Calculated properties

Task: estimate the rev-vdW-DF2 result for Ge2SSe (Pmn2_1) (under uniaxial strain of -1% in the [100] direction).
Answer: strain-induced change in total energy 0.211 meV/atom and tension-positive uniaxial stress -0.449 GPa

Task: estimate the PET-OMat-S (machine-learned potential) result for SnSi5C4Ge2 (P3m1) (-1.5% uniaxial deformation along [1-100], cell otherwise fixed).
Answer: strain-induced change in total energy 1.980 meV/atom and tension-positive uniaxial stress -2.732 GPa

Q: What does PET-OMat-S (machine-learned potential) give for LuNiFeO4 (R3m) ((0001) plane strained biaxially by +3.6%, remaining dimensions unchanged)?
A: The strain-induced change in total energy is 32.57 meV/atom and the mean in-plane normal stress in the tension-positive convention is 10.83 GPa.

Q: What does DFT (PBE) give for a free-standing 2D crystal of GeGaSbTe4 (+3.6% in-plane biaxial strain)?
A: The strain-induced change in total energy is 16.66 meV/atom and the avg. in-plane σ2D (tension > 0) is 3.186 N/m.

Task: estimate the WC result for cubic BaTiO3 (Pm-3m) ((001)-plane biaxial strain: +1%).
Answer: strain-induced change in total energy 2.741 meV/atom and mean in-plane normal stress in the tension-positive convention 3.433 GPa

Q: What does PET-OMAD-S (machine-learned potential) give for GaP (R-3m) ((11-20) plane strained biaxially by +2%, remaining dimensions unchanged)?
A: The strain-induced change in total energy is 8.918 meV/atom and the mean in-plane normal stress in the tension-positive convention is 3.392 GPa.

Task: estimate the PET-OMat-S (machine-learned potential) result for PtVGeSi (Pm) ((001) plane strained biaxially by +3%, remaining dimensions unchanged).
Answer: strain-induced change in total energy 25.34 meV/atom and mean in-plane normal stress in the tension-positive convention 8.129 GPa

Task: estimate the Tersoff (force field) result for GeSi13 (R3m) (+3.6% biaxial strain in the (0001) plane).
Answer: strain-induced change in total energy 32.74 meV/atom and mean in-plane normal stress in the tension-positive convention 6.871 GPa

Task: estimate the MACE-MPA-0 (machine-learned potential) result for AgAlSSe (Cc) (+0.75% biaxial strain in the (010) plane).
Answer: strain-induced change in total energy 0.658 meV/atom and mean in-plane normal stress in the tension-positive convention 0.595 GPa

Q: What does PBE+D3 give for alpha-NaAlO2 ((0001)-plane biaxial strain: -2.4%)?
A: The strain-induced change in total energy is 14.53 meV/atom and the mean in-plane normal stress in the tension-positive convention is -10.74 GPa.

Q: What does PET-MAD-S 1.6 (machine-learned potential) give for YBCO (YBa2Cu3O7) (-1% uniaxial strain along [100])?
A: The strain-induced change in total energy is 0.745 meV/atom and the tension-positive uniaxial stress is -1.855 GPa.

Q: What does DFT (r2SCAN) give for Ni4SiGe3 (Pm) (+2% uniaxial strain along [010]) (remark: doubtful)?
A: The strain-induced change in total energy is 1.153 meV/atom.

Task: estimate the MACE-MPA-0 (machine-learned potential) result for NiAu2O4 (I4_1/a) ((001)-plane biaxial strain: +1%) (remark: doubtful: it relaxed to a cell whose proportions differ from the given one's by over 8%).
Answer: strain-induced change in total energy 1.967 meV/atom and mean in-plane normal stress in the tension-positive convention 2.538 GPa

Q: What does DFT (PBEsol) give for Ta3NbSe16I2 (F222) (+2% uniaxial deformation along [001], cell otherwise fixed)?
A: The strain-induced change in total energy is 1.258 meV/atom and the tension-positive uniaxial stress is 0.831 GPa.

Q: What does DFT (r2SCAN) give for Ag3PS4 (Pmn2_1) ((001)-plane biaxial strain: +3.6%) (remark: doubtful)?
A: The strain-induced change in total energy is 13.81 meV/atom.

Task: estimate the PBEsol0 result for Sc2Ge2Se2S3 (P3m1) ((0001)-plane biaxial strain: -1%) (remark: doubtful: it includes the strain energy of another functional's geometry).
Answer: strain-induced change in total energy -5.343 meV/atom

Q: What does DFT (PBE) give for InP ((110)-plane biaxial strain: +2.4%)?
A: The strain-induced change in total energy is 10.49 meV/atom and the mean in-plane normal stress in the tension-positive convention is 2.789 GPa.

Task: estimate the DFT (PBE) result for AlAsO4 (P3121) (+0.8% uniaxial strain along [0001]).
Answer: strain-induced change in total energy 0.179 meV/atom and tension-positive uniaxial stress 0.573 GPa

Task: estimate the DFT (PBEsol) result for Zr3Ge3N8 (R3) ((0001) plane strained biaxially by +2%, remaining dimensions unchanged).
Answer: strain-induced change in total energy 6.420 meV/atom and mean in-plane normal stress in the tension-positive convention 3.732 GPa

Q: What does MACE-MPA-0 (machine-learned potential) give for SnGe2SiO8 (Pm) (-3% uniaxial strain along [010])?
A: The strain-induced change in total energy is 10.17 meV/atom and the tension-positive uniaxial stress is -11.10 GPa.

Task: estimate the MACE-MPA-0 (machine-learned potential) result for GaAl2As3 (Imm2) (under uniaxial strain of -2.4% in the [100] direction).
Answer: strain-induced change in total energy 4.175 meV/atom and tension-positive uniaxial stress -2.365 GPa

Q: What does DFT (PBEsol) give for TiCo2Al (P4/mmm) (-4.5% uniaxial deformation along [001], cell otherwise fixed) (remark: doubtful)?
A: The strain-induced change in total energy is 23.70 meV/atom.

Q: What does DFT (PBEsol) give for In2GaN3 (P3m1) ((0001) plane strained biaxially by -4.5%, remaining dimensions unchanged)?
A: The strain-induced change in total energy is 66.82 meV/atom and the mean in-plane normal stress in the tension-positive convention is -18.28 GPa.

Q: What does DFT (PBEsol) give for ScIn2AlO6 (R3) (under uniaxial strain of +1% in the [1-100] direction)?
A: The strain-induced change in total energy is 0.762 meV/atom and the tension-positive uniaxial stress is 2.342 GPa.